Simulation summary

Formula & Space group & Case & Theory & Wavenumber of the lowest-lying optical phonon at the Brillouin zone centre (negative if imaginary) [cm-1] \\
\hline
MnFeAl$_{2}$ & P4/mmm & +1% biaxial strain parallel to (100) & DFT (PBEsol) & 210.6 \\